Simulation summary

formula & space group & system & theory & remark & magnetization M [Bohr magnetons per atom] \\
\hline
Co5Cu & P2/m & - & PBEsol & - & 1.33 \\
Mn2Fe2Pd3 intermetallic & Imm2 & [100]–[010] shear strain: +2.25% & r2SCAN & doubtful: it relaxed to a cell whose proportions differ from the given one's by over 8% & 2.06 \\